Relaxed structures from a DFT study of the reaction MoOCl3* → MoOCl2* + Cl* on Si-terminated Mo3Si(110) precovered with 17.7 Si per nm²

They can include metastable forms and reference structures, such as a clean host or a free molecule. Learned potentials proposed many of the starting structures, and made any amorphous part.

A slab (Mo48Si48), relaxed in rev-vdW-DF2 with the first 32 atoms held:
96
Lattice="11.9807 0 0 -3.9936 11.2955 0 0 0 25" pbc="T T F"
Si 5.99 0 6
Si 9.984 1.412 6
Si 1.997 2.824 6
Si 5.99 4.236 6
Si -1.997 5.648 6
Si 1.997 7.06 6
Si 5.99 8.472 6
Si -1.997 9.884 6
Mo 0.499 0.706 6.865
Mo 3.494 0.706 6.865
Mo -0.499 3.53 6.865
Mo 8.486 3.53 6.865
Mo 4.493 6.354 6.865
Mo 7.488 6.354 6.865
Mo 0.499 9.178 6.865
Mo 3.494 9.178 6.865
Mo 7.987 0.706 7.729
Mo 5.99 2.118 7.729
Mo 3.994 3.53 7.729
Mo 1.997 4.942 7.729
Mo 0 6.354 7.729
Mo -1.997 7.766 7.729
Mo 7.987 9.178 7.729
Mo 5.99 10.589 7.729
Mo 1.498 2.118 8.594
Mo 10.483 2.118 8.594
Mo 6.489 4.942 8.594
Mo 9.485 4.942 8.594
Mo 2.496 7.766 8.594
Mo 5.491 7.766 8.594
Mo -1.498 10.589 8.594
Mo 1.498 10.589 8.594
Si 7.991 2.849 9.43
Si 3.99 9.868 9.433
Si 0.016 0.011 9.457
Si 3.977 1.409 9.466
Si 0.002 4.226 9.45
Si 4.009 5.66 9.472
Si 7.978 7.057 9.473
Si 0.016 8.494 9.457
Mo 9.474 0.678 10.295
Mo 6.51 0.758 10.256
Mo 5.445 3.491 10.296
Mo 2.529 3.57 10.313
Mo 1.475 6.298 10.292
Mo -1.447 6.422 10.273
Mo -2.525 9.143 10.311
Mo 6.512 9.21 10.301
Mo 10.01 3.544 11.136
Mo 2.001 0.7 11.202
Mo 0.004 2.125 11.183
Mo 8.01 4.962 11.168
Mo 3.98 7.753 11.208
Mo 1.999 9.196 11.187
Mo 0.005 10.611 11.193
Mo 5.997 6.371 11.259
Mo 7.55 2.234 12.035
Mo 4.417 10.495 12.038
Mo -0.456 7.865 12.106
Mo 7.589 10.67 12.102
Mo 4.395 2.064 12.236
Mo 0.507 4.852 12.159
Mo 3.537 5.018 12.171
Mo 8.436 7.719 12.19
Si -1.896 5.746 12.618
Si 6.159 0.182 12.717
Si 5.883 4.12 12.717
Si 1.834 7.017 12.707
Si 9.807 1.156 12.842
Si 1.99 2.861 12.772
Si 6.105 8.638 12.764
Si -2.023 9.779 12.763
Si -0.967 3.156 13.526
Si 7.325 5.867 13.548
Si 0.829 9.632 13.506
Si 0.362 1.113 13.644
Si 8.689 3.751 13.629
Si 4.713 6.666 13.639
Si 3.335 8.796 13.614
Si 3.316 0.354 13.653
Si 6.431 2.037 14.312
Si 3.879 3.458 14.433
Si 2.268 5.354 14.39
Si 8.086 9.58 14.428
Si 4.28 10.84 14.611
Si -1.354 6.225 14.822
Si 8.453 7.304 15.027
Si -0.192 8.214 15.019
Si 0.245 4.402 15.079
Si 6.014 4.257 15.247
Si 5.806 9.088 15.157
Si 1.729 2.369 15.304
Si 2.003 11.175 15.313
Si 2.211 7.593 15.41
Si -1.656 10.224 15.354
Si 6.117 6.688 15.693
